Calculated properties

At the r²SCAN+SOC level, the Ti-Cu-Al-Ga compound Ti6CuAlGa (P-6) shows a DOS within ~0.4 eV of EF of 1.029 states/eV per atom and a ΔE_mix vs. P-62m Ti6CuGa2 and P-62m Ti6CuAl2 of 0.263 meV atom⁻¹.
At the r²SCAN+SOC level, CaMoO3 (calcium molybdenum oxide) (Pnma) shows a DOS within ~0.4 eV of EF of 0.500 states/eV per atom.
At the hybrid DFT (HSE06) level, Zn replacing Fe (Zn_Fe) in MnFeSi2 (manganese iron silicide) (P4/mmm) (1-in-8 replacement) shows a DOS within ~0.4 eV of EF of 0.218 states/eV per atom.
According to DFT (LDA), a neutral vacancy on the Ge sublattice (V_Ge) in GeNi3Si2 (P2_1/m) (24-atom simulation cell) has a DOS within ~0.4 eV of EF of 0.281 states/eV per atom.
At the HISS level, Be substituting for Pt in L10 CoPt (P4/mmm) (1 in 16) (remark: doubtful: it relaxed to a cell whose proportions differ from the given one's by over 8%) shows a DOS within ~0.4 eV of EF of 0.257 states/eV per atom, a DOS spin polarization near EF of -31.54 %, a total magnetic moment per cell of 41.53 μ_B and a highest spin moment of any atom of 2.524 μ_B.
According to DFT (r2SCAN), the Ta-Nb-Co-Al compound TaNbCo3Al3 (P4mm) has a DOS within ~0.4 eV of EF of 0.610 states/eV per atom, a DOS spin polarization near EF of -8.69 % and a highest spin moment of any atom of 1.394 μ_B.
According to DFT (r2SCAN), Zn substituting for Ni in TiCoNi2 (P4/mmm) (1 in 16) has a DOS within ~0.4 eV of EF of 0.438 states/eV per atom, a DOS spin polarization near EF of -71.72 %, a total magnetic moment per cell of 4.711 μ_B and a highest spin moment of any atom of 0.794 μ_B.
At the TM level, a neutral vacancy on the Cu sublattice (V_Cu) (11-fold site) in Cu5SnAs (copper tin arsenide) (P4/mmm) (28-atom simulation cell) shows a DOS within ~0.4 eV of EF of 0.310 states/eV per atom.
According to DFT (PBEsol), Sc6Pb2S (scandium lead sulfide) (P-3m1) has a DOS within ~0.4 eV of EF of 1.141 states/eV per atom.
According to DFT (PBEsol), Mo replacing vanadium (Mo_V) (13-fold site) in V2P (divanadium phosphide) (Pnma) (1-in-16 replacement) has a DOS within ~0.4 eV of EF of 0.827 states/eV per atom.
According to DFT (LDA), Mg7PSc7Se13 (R3) has a DOS within ~0.4 eV of EF of 0.517 states/eV per atom.
At the hybrid DFT (HSE06) level, a neutral vacancy on the Ge sublattice (V_Ge) (site 2 of 4) in C2Ge4Si5Sn (P3m1) (36-atom simulation cell) shows a DOS within ~0.4 eV of EF of 0.115 states/eV per atom.